DFT results

Q: What does optB86b-vdW give for a bilayer of GaSe-type GaInTe2 (Te-In-Ga-Te from the bottom) on GaSe-type GaInTe2 (Te-Ga-In-Te from the bottom) in AbbA BccB stacking (sites lettered from the bottom, anions in capitals) (remark: not checked against measurements)?
A: The valence band edge referenced to the upper vacuum level is -5.125 eV and the conduction band minimum relative to the top vacuum level is -4.261 eV.

Task: estimate the ωB97M-V//r2SCAN+rVV10 result for the reaction Zr* + 4 F* + 2 H2(g) → Zr vacancy + ZrH2F2(g) + 2 HF(g) at a top Zr atom (originally bonded to 6 F) on β-ZrF4 (-111) facet (1.80 nm² cell) (remark: r2SCAN+rVV10 missed its lab check on which materials etch).
Answer: overall energy of reaction per atom etched 7.10 eV

Q: What does r2SCAN-D4//ωB97X-D3(BJ) give for the gas-phase dissociation Sc(OEt)3 → Sc(OEt)2 + OEt (remark: not checked against measurements; a structure keeps a stray imaginary mode)?
A: The D_0 is 4.65 eV.

Q: What does rev-vdW-DF2//r2SCAN+rVV10 give for the removal of one surface atom as NF3(g) on initially clean cubic TaN(100) with 7.8 nm⁻² of N replaced, each by 3 F (0.77 nm² cell) (remark: not checked against measurements; a rebuilt layer, which a real surface needn't reach; an upper bound; r2SCAN+rVV10's magnetism here may be an artefact; the slab may be too thin; the starting surface has a lower form)?
A: The removal energy at the easiest site found, with any ligands taken from the surface is 14.99 eV.

Task: estimate the DFT (r2SCAN) result for an O atom (bonded to 4 In; 3.38 Å from the defect) at interstitial H (charge +1; as a hydroxyl; nearest metals In at 2.3 Å, In at 2.6 Å, In at 2.7 Å, In at 2.7 Å and Ga at 3.0 Å) in amorphous indium-gallium oxide (2:1 In:Ga) (remark: not checked against measurements; a learned potential made the glass; without the cell's charged background, about 0.2 eV higher per unit of positive charge; with the core hole its sign may differ).
Answer: O 1s binding energy shift without final-state effects, relative to the O average in the defect-free film 0.05 eV and change in the atom's initial-state O 1s binding energy on introducing the defect 0.07 eV

Q: What does DD-r2SCAN give for the S–vacancy complex (S_{N}–V_{B}) in c-BN (in its lowest form at each charge) (remark: not checked against measurements)?
A: The minimum principal component of the elastic dipole tensor, charge state -1, Fermi level at the valence band maximum (positive for expansion) is -4.6 eV, the elastic dipole P_mid (intermediate eigenvalue, positive for outward expansion of the crystal), charge -1, EF = VBM is 26.6 eV and the highest principal component of the elastic dipole tensor, P_max (charge state -1, Fermi level at the valence band maximum, positive for expansion of the host) is 26.6 eV.

Task: estimate the LAK on r2SCAN geometries result for a Ga atom (bonded to 4 O; 3.36 Å from the defect) at interstitial H (charge -1; as H on metal; nearest metals Ga at 1.6 Å, Ga at 1.9 Å, Zn at 3.1 Å, In at 3.1 Å and Ga at 3.4 Å) in a-In–Ga–Zn–O with cation ratio In:Ga:Zn = 2:1:2 (remark: such values missed their lab check; a learned potential made the glass; usually not the lowest form at this charge; includes a lasting rearrangement of the glass).
Answer: quadrupole interaction constant C_Q of the ⁷¹Ga nucleus -19.1 MHz

Task: estimate the rev-vdW-DF2 result for the reaction HfBr4* + SiH3* → HfBr3* + SiH3Br* on Si-terminated HfSi(210) (axes b < c < a) (remark: this method puts whole depositions too far uphill).
Answer: ΔEr (each adsorbed species calculated separately) 0.30 eV

Task: estimate the DFT (r2SCAN) result for an O atom (bonded to 3 In and 1 Zn; 3.58 Å from the defect) at interstitial H (charge -1; as H on metal; nearest metals In at 1.8 Å, Zn at 2.7 Å, In at 2.8 Å, Zn at 2.9 Å and Zn at 2.9 Å) in amorphous indium-zinc oxide (1:5 In:Zn) (remark: such values missed their lab check; a learned potential made the glass; usually not the lowest form at this charge; includes a lasting rearrangement of the glass).
Answer: C_Q (e²qQ/h) of ¹⁷O 2.70 MHz and quadrupolar asymmetry parameter ηQ 0.58

Q: What does r2SCAN+rVV10 give for the band of the symmetric C-H stretch of CH3 bonded to O (3 modes per cell) at the reacting site before the step O-Hf(OMe)3* + H2O → O-Hf(OH)(OMe)2* + MeOH (earlier: Hf(OMe)4 monomer binds at O-H and loses OMe as MeOH) on α-cristobalite SiO2(101) slab bearing 4.9 single silanols (≡Si-OH) per square nanometer of surface (1.6 nm² cell)?
A: The ⟨d⟩ of the stretching bonds is 1.095 Å and the Cartesian IFC between the bonded atoms in the bond direction is 29.1 eV/Å².

Task: estimate the HSE06 (partly with r2SCAN force constants) + T-matrix result for O on C's site in C (Fd-3m) (charge +2) (remark: not checked against measurements; from a small supercell, whose images affect the defect strongly).
Answer: lowest-lying phonon scattering resonance frequency, phase-shift derived, sharp or broad 9.7 THz

Q: What does PBE0-D3(BJ)/SMD//B3LYP-D4 with no outer waters give for the aqueous conversion of [Ge(C4H4O6)(H2O)] (distorted trigonal pyramidal, singlet, ligand bound by 1 alcohol O and 1 carboxyl O, protonated at alcohol O and carboxyl O) to [Ge(C4H5O6)(OH)(H2O)] (seesaw, singlet, ligand bound by 1 alcohol OH and 1 carboxyl O, protonated at alcohol O, carboxyl O and coordinated alcohol O) (balanced by liquid water; ligand, in any protonation state: L-tartrate) (remark: not checked against measurements)?
A: The change in standard Gibbs free energy at 25 °C is 27.0 kJ mol⁻¹.

Task: estimate the r2SCAN on HSE06 geometries result for F on O's site next to Si on Hf's site in monoclinic HfO2 (P21/c) (charge 0, spin 1/2, on the O site with 3 Hf at a mean 2.08 Å, about C1 symmetry, nucleus: O with 1 Si at 1.68 Å and 2 Hf at 2.10 to 2.18 Å, 1.68 Å from the atom with the most spin) (remark: in a test radical the isotropic part was over 25% off the all-electron value).
Answer: ¹⁷O hyperfine coupling (Axx + Ayy + Azz)/3 -47.7 MHz and ¹⁷O anisotropic HFCC A_aniso (A∥ = A_iso + 2A_aniso) -7.74 MHz

Q: What does optB86b-vdW on r2SCAN geometries give for Ti diffusion by exchange with a vacancy in hexagonal CMo (#187) (on Mo's site, paired with a vacancy of Mo, rich limits set by the pure elements or spontaneous vacancies, ignoring other compounds) (remark: the same calculation in r2SCAN missed its lab check; diffusion in real samples may be far faster)?
A: The activation energy of diffusion with equilibrium vacancies, Mo-rich is 8.87 eV and the activation energy of diffusion with equilibrium vacancies, C-rich is 8.42 eV.

Task: estimate the r2SCAN+rVV10 result for an Al atom (in C4H10Al; bonded to 2 C, and to 2 O of the surface) of the adsorbed product of the step O-H* + AlEt3 → O-AlEt2* + C2H6 on hydroxylated (0001) slab of hexagonal La2O3 (OH coverage: 10.0 nm⁻²) (coverage 0.83 per nm²) (remark: one of several forms of this termination; the surface is metastable, as it has a lower form; the product may have lower forms).
Answer: shortest Al-C bond distance 2.00 Å, largest bond length d(Al–C) 2.01 Å, shortest Al–O bond length to the surface 1.77 Å, max. Al-O bond length (adsorbate-substrate) 1.82 Å and height z (z = 0 at the top heavy atom of the adsorbate-free surface) 0.9 Å

Q: What does r2SCAN+rVV10 on r2SCAN geometries give for decohesion at a (111) layer of interstitial hydrogen atoms in cubic Rh (#225) (5.33 H per nm² or 1 per 3 primitive cells of the plane, neutral cell, cut between atomic planes 2.19 Å apart) (remark: r2SCAN probably overstates the clean faces' magnetism)?
A: The relaxed ΔW_sep per H atom (bulk-to-surface E_seg, negative if embrittling) is -0.85 eV and the change in relaxed work of separation ΔW_sep/W_sep,0 relative to the pure crystal is -13.6 %.

Q: What does optB88-vdW//rev-vdW-DF2 give for Si2H6* dissociating to SiH3SiH2* + H* on Ni/Si-terminated NiSi(111) at 1.9 Me-amd/nm² (1.54 nm² cell, Me-amd: N,N'-dimethylacetamidinate) (remark: the same calculation in rev-vdW-DF2 missed its lab check on clean surfaces' barriers; the layer rearranges into a higher form than its reference, and a lower one may exist; the search may have missed a lower arrangement of the layer; getting through the layer probably has a higher barrier; it binds differently on the clean surface; the clean surface's cell may differ in width; the clean surface's value is doubtful)?
A: The ΔΔE_TS (covered − clean, each vs. gas phase) is 0.20 eV.

Q: What does B3LYP-D4/C-PCM with no outer waters give for [Ru(C4H3O6)(OH)(H2O)2] (solvent: water) (octahedral, triplet, ligand bound by 1 alcohol O and 2 carboxyl O, protonated at alcohol O; ligand, in any protonation state: L-tartrate)?
A: The O–H bond length for the most positively charged H is 0.974 Å, the ZPE is 382.5 kJ mol⁻¹ and the coordination number of Ru is 6.

Task: estimate the optB88-vdW//rev-vdW-DF2 result for the elementary step SiHCl3* → SiHCl2* + Cl* on the Si termination of TaSi2(10-12) at 7.9 nm⁻² Br precoverage (1.53 nm² cell) (remark: the same calculation in rev-vdW-DF2 missed its lab check on clean surfaces' barriers; the surface itself rearranges; the layer rearranges into a lower form than its reference; the layer rearranges into a higher form than its reference, and a lower one may exist; the layer has a lower arrangement that the search missed; may include a further rebuilding of the surface; only an estimate, as no saddle converged).
Answer: reverse activation energy relative to the separately adsorbed products 1.39 eV

Task: estimate the DFT (r2SCAN) result for interstitial V in amorphous Ta39Al14N47 (relaxed from the largest voids, mean over sites) (remark: not checked against measurements; a learned potential made the glass).
Answer: solution energy relative to bulk V 0.89 eV

Task: estimate the HISS result for Ga on As's site near the interface of Al2O3 on cation-terminated In0.5Ga0.5As(001) (2.6 Å into the In0.5Ga0.5As from interface 1, the upper cation-terminated (001) face of In0.5Ga0.5As against Al2O3, at a site bonded to 2 Ga + 2 In) (remark: one site in one model; includes a wider rearrangement of the stack; not converged with the cell's size; the same calculation in HSE06 missed its lab check).
Answer: effective U for charge state -1 -0.38 eV

Task: estimate the harmonic transition-state theory on optB88-vdW//rev-vdW-DF2 result for the reaction Ru(acac)3* → Ru(acac)2* + acac* on Al-terminated RuAl(100) precovered with 2.5 CH3 per nm² (1.61 nm² cell, acac: acetylacetonate) (remark: the same calculation in rev-vdW-DF2 missed its lab check on clean surfaces' barriers; any barrier to entering the layer is left out; DFT didn't follow the whole path; may be too fast, as any rise to the separated fragments isn't counted).
Answer: log₁₀ of the reaction probability per gas-surface collision at 300 °C, without blocking by the layer 0.0

Q: What does PBEsol ΔSCF on r2SCAN+rVV10 geometries give for an O atom (in CH3O3S; bonded to S, and to Ti of the surface; one of 2 alike) of reacted MeSO3H (split into CH3O3S (on Ti) and H (on O)) on hydroxylated anatase TiO2(001) surface (4.7 terminal OH/nm²) (coverage 0.78 per nm²) (remark: its lab check passed, but had no case like this; the real surface's full reconstruction is left out; other products may be lower)?
A: The O 1s core-level binding energy (CLBE, from the surface's pre-adsorption vacuum level, aligned to one measured peak) is 537.67 eV and the ΔBE(O 1s) vs. the substrate peak is 1.98 eV.

Q: What does r2SCAN ΔSCF give for an O atom (of a hydroxyl; neighbours Zn at 2.01 Å (which has 4 O), Zn at 2.01 Å (5 O), Zn at 2.04 Å (4 O); H at 0.971 Å; 0.97 Å from the defect) at interstitial H (charge +1; as a hydroxyl; nearest metals Zn at 2.2 Å, Zn at 2.3 Å, Zn at 2.5 Å, Zn at 2.7 Å and Zn at 2.7 Å) in amorphous indium-zinc oxide (1:3 In:Zn) (remark: a learned potential made the glass; without the cell's charged background, about 0.2 eV higher per unit of positive charge)?
A: The ΔEB(O 1s) with respect to the pristine-film O average is 1.73 eV.

Task: estimate the harmonic transition-state theory on RPBE//rev-vdW-DF2 result for the reaction Cu(hfac)(vtms)* → Cu(hfac)* + vtms* on Al/Cu-terminated θ-CuAl2(101) (hfac: hexafluoroacetylacetonate, vtms: vinyltrimethylsilane, SiC5H12).
Answer: decadic logarithm of the forward rate coefficient in s⁻¹ at 200 °C 11.0, decadic logarithm of the forward rate coefficient in s⁻¹ at 300 °C 11.4, decadic logarithm of the forward rate coefficient in s⁻¹ at 400 °C 11.7, log10 of the reverse rate constant in s⁻¹ at 300 °C, per site at unit coverages 8.0 and log10 of the reactive sticking probability at 300 °C -5.5

Task: estimate the r2SCAN+rVV10 result for polar orthorhombic (Pca21) HfO2 with Gd on 6.25% of the cation sites and compensating vacancies on 1.56% of the O sites (clamped to the polar phase's (111) plane at 0% biaxial strain, in its own lowest orientation, one quasi-random Hf30Gd2O63 cell) (remark: not checked against measurements; 4f levels left out).
Answer: calculated band gap (counting any defect levels) 3.80 eV

Task: estimate the transition-state theory on r2SCAN+rVV10 result for the reaction SiH4(g) + H* → SiH3* + H2(g) (exchange with a surface group; the molecule's H atom bonds to the surface group's H atom, and the rest of the molecule stays on the surface) at a surface P atom on H-covered, 2×2-reconstructed InP(001) surface (one H on each dimer, 1.39 nm² cell) (remark: not checked against measurements).
Answer: log rate (base 10, s⁻¹ per free site) with the gas at 1 Torr as the initial state, at 400 °C -4.1, log rate (base 10, s⁻¹ per free site) with the gas at 1 Torr as the initial state, at 550 °C -2.5, log rate (base 10, s⁻¹ per free site) with the gas at 1 Torr as the initial state, at 700 °C -1.5, log10 of the rate coefficient in s⁻¹ for crossing the barrier out of the adsorbed state at 400 °C 2.8, log10 of the rate coefficient in s⁻¹ for crossing the barrier out of the adsorbed state at 550 °C 4.6 and log10 of the rate coefficient in s⁻¹ for crossing the barrier out of the adsorbed state at 700 °C 5.8

Q: What does TASK on r2SCAN geometries give for 4H-SiC (P63mc) doped with thallium to 1.3×10²¹ cm⁻³ (2.78% of the silicon sites) (periodic array of neutral dopants, site beside 4 C (hexagonal), at the undoped r2SCAN lattice, site symmetry 3m, no spin-orbit coupling) (remark: not checked against measurements; another form is close in energy, and other methods may prefer it; its carriers are neither clearly free nor bound)?
A: The energy shift of the bottom of the conduction band on doping, with the cores of the host atoms lined up is 0.117 eV, the retained spectral weight at the conduction band minimum (CBM) is 95 %, the Tl character at the bottom of the conduction band is 1.4 % and the energy of the minority-spin conduction band edge relative to the majority-spin edge is 0.012 eV.

Q: What does PBEsol on rescaled r2SCAN geometries give for a freestanding (111) thin film (t = 0.76 nm) of cubic CoSi (#198) (12 atomic layers, unlike faces with the top one Co-terminated and cut 0.71 Å above the next Si layer, with 3 H atoms/nm² adsorbed in an ordered layer on the top face, 300 K, current along [10-1]) (remark: not checked against measurements; functionals differ widely on its moments)?
A: The Sharvin conductance per unit width with EF shifted by -0.2 eV is 2.92 G₀/nm, the Sharvin conductance per unit width with EF shifted by -0.1 eV is 3.13 G₀/nm, the Sharvin conductance per unit width with EF shifted by +0.1 eV is 2.23 G₀/nm and the Sharvin conductance per unit width with EF shifted by +0.2 eV is 1.99 G₀/nm.

Task: estimate the DD-PBE0 on HSE06 geometries result for Tc incorporated on the Si sublattice in zinc-blende GeSi (an ordered alloy, charge 0, spin 1/2, about D2d symmetry, nucleus: Ge with 3 Si at 2.40 to 2.41 Å and 1 Tc at 2.42 Å, 2.42 Å from the atom with the most spin, mean of 4 alike).
Answer: atomic spin population (Voronoi partitioning) -0.011 electrons

Q: What does HSE06 on r2SCAN geometries give for an In atom (bonded to 5 O; 3.29 Å from the defect) at interstitial H (charge +1; as a hydroxyl; nearest metals In at 2.5 Å, In at 2.6 Å, In at 2.6 Å, In at 2.7 Å and Ga at 2.8 Å) in a-In–Ga–Zn–O with cation ratio In:Ga:Zn = 4:1:1 (remark: such values missed their lab check, which had only other elements; a learned potential made the glass)?
A: The C_Q(¹¹⁵In) is 194 MHz.

Q: What does RPBE//rev-vdW-DF2 give for splitting of chemisorbed SiHBr into adsorbed SiBr and a hydrogen adatom on Si-terminated Mo5Si3(110) (remark: not checked against measurements)?
A: The ΔEr (each adsorbed species calculated separately) is -0.26 eV.